La4Pt4Sr (No. 62); r²SCAN; mean atomic volume 26.5 Å3/atom
Pd3Se4 (No. 227); r2SCAN+rVV10 (remark: with most of the surface rearranged); elongation of the equilibrium morphology 1; flatness of the Wulff construction 1; relative area of the most exposed facet family in the Wulff construction 71 %; weighted surface energy γ̄ (Wulff shape) 0.698 J/m^2; energy of formation of a 5 nm nanocrystal -0.203 eV/atom; sphericity of the Wulff shape 0.93
In2Ga4O9 (P-3c1); r²SCAN; ΔHf -1.95 eV/atom
Cr7N16Tc (No. 187); r²SCAN (remark: the magnetic order is undecided); magnetic moment 0.04 μB per atom
FeS6Ta2 (No. 1); r2SCAN+U+rVV10; maximum local magnetic moment 3.50 Bohr magnetons; spontaneous magnetization 0.00 T; ferromagnetic stabilization energy relative to the lowest competing magnetic order -5 meV per magnetic atom
ordered Ba1.5Ca0.5Zn (No. 99); r2SCAN+rVV10 (remark: the magnetic order is undecided); magnetic moment 0.04 μB per atom
C2CoTb (No. 38); r²SCAN (remark: 4f moments left out); magnetic moment 0.00 μB per atom
Co2CuGe2 (Pnma), (001) surface, slab: large; r²SCAN; adsorption energy E_ads of C at the r2SCAN level 3.228 eV; adsorption energy of CH3 calculated with the r²SCAN functional 0.68 eV; r²SCAN adsorption energy difference ΔE_C − ΔE_CH3 2.54 eV
ordered Mg0.75Zn0.25S (No. 215); HSE; calculated band-gap energy 4.14 eV
AlHf2N MAX phase (No. 194); r2SCAN, for its lowest face; E_surf 1.74 J/m^2; work function 3.75 eV
Ti3Re2Pt (P4/mmm), (001) surface; r²SCAN; vacuum work function 4.05 eV
HfSe3Tl2 (001) surface (No. 11); r2SCAN+rVV10; ionisation energy 4.30 eV
chalcopyrite cadmium silicon diarsenide, elements: metals; r²SCAN; minimum site-exchange energy of two unlike atoms 1.82 eV
CsUVO6 (P21/c); HSE; calculated band-gap energy 3.90 eV
C2InTi3 MAX phase; GGA-PBEsol; magnetic moment 0.00 μB per atom
AlH2Sc2 (0001) surface (No. 164); r²SCAN; vacuum work function 2.94 eV